C<sub>13</sub>H<sub>13</sub>N<sub>3</sub>O<sub>2</sub> (space group P2<sub>1</sub>); r2SCAN+rVV10; 2p-projected electron count per C site in the occupied bands 2.8; C 2p-band center vs. VBM (occupied states) -4.93 eV; 1s-projected electron count per H site in the occupied bands 0.7; H 1s-band center vs. VBM (occupied states) -5.77 eV; 2p-projected electron count per O site in the occupied bands 4.4; O 2p-band center vs. VBM (occupied states) -3.65 eV
Co<sub>2</sub>FeS<sub>4</sub> (space group Fd-3m); DFT-r2SCAN; DOS effective mass m<sub>d</sub>* of the conduction band 3.0 mₑ; conduction-band effective DOS at room temperature 1.3e+20 per cm³; CB1–CB2 separation within the CBM spin channel 0.00 eV; hole effective mass 1.0 mₑ; valence band DOS mass 3.7 mₑ; effective density of states at the valence band edge at room temperature 1.8e+20 per cm³
Li<sub>3</sub>AlH<sub>6</sub> (lithium hexahydroaluminate) (space group P2<sub>1</sub>/c); DFT-r2SCAN; m<sub>e</sub>* 0.55 mₑ
Rh<sub>3</sub>ZnGa<sub>2</sub> (space group P-3m1); DFT-r2SCAN; reflectivity at 450 nm 48 %; reflectivity at 550 nm 49 %; reflectivity at 633 nm 49 %; reflectivity at 650 nm 49 %
Nb3SBr7 (space group P3m1); r2SCAN+rVV10; 4d-projected electron count per Nb site in the occupied bands 4.0; Nb 4d-band center vs. VBM (occupied states) -2.53 eV; 3p-projected electron count per S site in the occupied bands 4.3; S 3p-band center vs. VBM (occupied states) -3.12 eV; 4p-projected electron count per Br site in the occupied bands 5.2; Br 4p-band center vs. VBM (occupied states) -3.49 eV
Sc<sub>2</sub>Cu<sub>2</sub>Ag (space group P4/mbm); DFT-r2SCAN; bare intraband plasma frequency ħω_p 3.66 eV; minimum Drude plasma frequency over polarization directions 3.28 eV; lowest plasmon energy 11.59 eV; plasmonic quality factor −ε<sub>1</sub>/ε<sub>2</sub> at 633 nm 0.62; total solar absorptance of an opaque surface 38 %; light transmittance τ<sub>v</sub> of a 10 nm layer 41 %
YPd2Pt (space group P4/mmm); DFT-r2SCAN; unscreened plasma frequency 4.88 eV; √⟨v_F²⟩ 5.81 ×10⁵ m/s; figure of merit ρ<sub>0λ</sub> 13.0 ×10⁻¹⁶ Ω m²; smallest principal plasma frequency 4.51 eV; largest intraband plasma frequency 5.54 eV; resistivity scaling figure of merit ρλ for the best axis 10.4 ×10⁻¹⁶ Ω m²
LaPdSn (space group P-62m); DFT-r2SCAN; formation energy from the elements -1.0 eV/atom